Sn at the Ir Σ3 (111)[1-10] symmetric tilt GB (fcc), area per solute atom of 0.77 nm² by DFT-r2SCAN (remark: only its sign was checked against measurements) → Rice-Wang change in the work of separation per solute atom (negative if embrittling) (solute left where the cleavage finds it) -1.93 eV, change in the work of separation per area (solute left where the cleavage finds it) -0.40 J/m²
substitutional Ti on the Mo sublattice at the (211) twin boundary in C11b MoSi$_2$, area per solute atom of 0.85 nm² by RPBE (remark: not checked against measurements) → Rice-Wang change in the work of separation per solute atom (negative if embrittling) (solute at its most stable site on either fracture surface) -0.21 eV